tetragonal GdCoSi3 [I4mm, No. 107] was studied in BEEF-vdW, where its density of states N(E) averaged over approximately EF ± 0.2 eV equals 0.339 states/eV per atom, its degree of spin polarisation around EF equals -12.29 % and its max. atomic spin moment ms equals 6.718 Bohr magnetons.
Within DFT-HSE06, the (110) surface of Pt3Ag5 [P4/mmm] (9.9 Å film) is found to have a density of states N(E) averaged over approximately EF ± 0.2 eV of 0.405 states/eV per atom.
The (100) surface plane of orthorhombic TaV4Ga3 [Immm, No. 71] (8.5 Å thick film) was studied in DFT-PBEsol, where its density of states N(E) averaged over approximately EF ± 0.2 eV equals 0.789 states/eV per atom.
Within DFT-r2SCAN, the (001) surface plane of orthorhombic Ti2Sn [Cmcm, No. 63] (11.1 Å thick film) is found to have a density of states N(E) averaged over approximately EF ± 0.2 eV of 1.377 states/eV per atom.
Within DFT-PBEsol, the (010) surface of Ca2Zn3Ge [Pmc21] (7.7 Å film) (remark: doubtful) is found to have a density of states N(E) averaged over approximately EF ± 0.2 eV of 0.582 states/eV per atom.
rhombohedral Y5CN4 [R-3m, No. 166] was studied in HISS, where its density of states N(E) averaged over approximately EF ± 0.2 eV equals 0.158 states/eV per atom.
The (110) surface plane of tetragonal NbNi [P4/mmm, No. 123] (9.6 Å thick film) was studied in DFT-HSE06, where its density of states N(E) averaged over approximately EF ± 0.2 eV equals 0.727 states/eV per atom.
The (100) surface plane of orthorhombic Sc2Si3 [Fdd2, No. 43] (4.5 Å thick film) was studied in DFT-PBEsol, where its density of states N(E) averaged over approximately EF ± 0.2 eV equals 0.710 states/eV per atom.
Within DFT-HSE06, the (110) surface of AgCu4 [P4/mmm] (7.6 Å film) is found to have a density of states N(E) averaged over approximately EF ± 0.2 eV of 0.251 states/eV per atom.
The (100) surface of Zn4Ga5Al2 [C2/m] (10.4 Å film) was studied in DFT-r2SCAN, where its density of states N(E) averaged over approximately EF ± 0.2 eV equals 0.305 states/eV per atom.
Within DFT-r2SCAN, tetragonal Pd4NiAl5 [P4/mmm, No. 123] is found to have a density of states N(E) averaged over approximately EF ± 0.2 eV of 0.311 states/eV per atom.
tetragonal V5Se4 [I4/m, No. 87] was studied in OFR2, where its density of states N(E) averaged over approximately EF ± 0.2 eV equals 0.736 states/eV per atom.
Within DFT-PBEsol, the (110) surface plane of cubic V3Mn [Fm-3m, No. 225] (8.2 Å thick film) is found to have a density of states N(E) averaged over approximately EF ± 0.2 eV of 1.123 states/eV per atom.
The (11-20) surface of BaZrP2 [R-3m] (9.8 Å film) was studied in TM, where its density of states N(E) averaged over approximately EF ± 0.2 eV equals 0.272 states/eV per atom.
Within DFT-r2SCAN, the (110) surface plane of tetragonal TaVW4 [P4/mmm, No. 123] (6.7 Å thick film) is found to have a density of states N(E) averaged over approximately EF ± 0.2 eV of 0.885 states/eV per atom.
Within MS-B86bl, orthorhombic Au3CuIn [Pmmn, No. 59] is found to have a density of states N(E) averaged over approximately EF ± 0.2 eV of 0.369 states/eV per atom.
ZrCuSn [P63mc] was studied in DFT-HSE06, where its density of states N(E) averaged over approximately EF ± 0.2 eV equals 0.336 states/eV per atom.
The (110) surface plane of tetragonal Ti4FeNi [P4/mmm, No. 123] (8.4 Å thick film) was studied in DFT-r2SCAN, where its density of states N(E) averaged over approximately EF ± 0.2 eV equals 1.073 states/eV per atom.
tetragonal Hf5Ru4Co [P4/mmm, No. 123] was studied in OFR2, where its density of states N(E) averaged over approximately EF ± 0.2 eV equals 0.404 states/eV per atom.
The (10-10) surface plane of hexagonal Mg3La3Ir2Au [P-62m, No. 189] (19.6 Å thick film) was studied in DFT-HSE06, where its density of states N(E) averaged over approximately EF ± 0.2 eV equals 0.519 states/eV per atom.
Within DFT-r2SCAN, the (001) surface plane of orthorhombic Sr3MgIn [Cmcm, No. 63] (5.8 Å thick film) is found to have a density of states N(E) averaged over approximately EF ± 0.2 eV of 0.747 states/eV per atom.
The (100) surface plane of orthorhombic Sr2Ga3 [Fdd2, No. 43] (13.0 Å thick film) was studied in DFT-PBEsol, where its density of states N(E) averaged over approximately EF ± 0.2 eV equals 0.678 states/eV per atom.
Within DFT-PBEsol, a (010)-oriented slab of Mg2CuNiGe2 (approximately 12 Å in thickness, {001}-oriented in the parent tetragonal frame, cadmium in place of the outermost magnesium) is found to have a density of states N(E) averaged over approximately EF ± 0.2 eV of 0.537 states/eV per atom.
Within DFT-PBEsol, the (100) surface of PdNiGeSi [Pmn21] (5.0 Å film) (remark: doubtful: the average over energy may be far from the value at the Fermi level itself, and can even change the other way) is found to have a density of states N(E) averaged over approximately EF ± 0.2 eV of 0.397 states/eV per atom.
Within r2SCAN+rVV10, a two-dimensional (2D) nanosheet of trigonal PtPdTe3S [P3m1, No. 156] (1L) (remark: doubtful: the average over energy may be far from the value at the Fermi level itself, and can even change the other way) is found to have a density of states N(E) averaged over approximately EF ± 0.2 eV of 0.540 states/eV per atom.
A (0001)-oriented slab of Pt2Cu (around 13 Å in thickness) was studied in DFT-HSE06, where its density of states N(E) averaged over approximately EF ± 0.2 eV equals 0.594 states/eV per atom.
Within DFT (LDA), Ru5Pt4 [I4/mmm] is found to have a density of states N(E) averaged over approximately EF ± 0.2 eV of 0.899 states/eV per atom.
Within DFT-r2SCAN, the (100) surface plane of tetragonal MgZn2Al2 [I4/mmm, No. 139] (7.7 Å thick film) (remark: doubtful) is found to have a density of states N(E) averaged over approximately EF ± 0.2 eV of 0.369 states/eV per atom.
Within DFT-PBEsol, a (0001) film of Mg4PdAu2 (about 15 Å thick (on the ordered crystal's own axes), with Al for the outermost Mg) is found to have a density of states N(E) averaged over approximately EF ± 0.2 eV of 0.304 states/eV per atom.
Within DFT-r2SCAN, tetragonal RhNi4Cu4 [I4/mmm, No. 139] is found to have a density of states N(E) averaged over approximately EF ± 0.2 eV of 1.122 states/eV per atom, a degree of spin polarisation around EF of -52.73 % and a max. atomic spin moment ms of 0.458 Bohr magnetons.
Within DFT-PBEsol, PdTl2 [I4/mcm] is found to have a density of states N(E) averaged over approximately EF ± 0.2 eV of 0.417 states/eV per atom.
Within DFT-HSE06, the (100) surface plane of tetragonal LaRuFeP2 [I-4m2, No. 119] (7.8 Å thick film) is found to have a density of states N(E) averaged over approximately EF ± 0.2 eV of 0.414 states/eV per atom.